{"compound": "NbSTe", "space_group": "P-6m2, No. 187", "system": "+3.6% shear strain between [1-100] and [0001]", "method": "r2SCAN+D3(BJ)", "electronic density of states near the Fermi level (within about 0.2 eV) [states/eV per atom]": 1.089, "ΔE vs. the undeformed cell [meV per atom]": 0.732, "shear stress [GPa]": 0.280}
{"compound": "CoCu", "space_group": "P3m1, No. 156", "system": "-1.5% biaxial strain in the (0001) plane", "method": "r2SCAN", "electronic density of states near the Fermi level (within about 0.2 eV) [states/eV per atom]": 0.516, "spin polarisation of the electronic states near the Fermi level [%]": -47.85, "largest atomic spin magnetic moment [Bohr magnetons]": 1.872}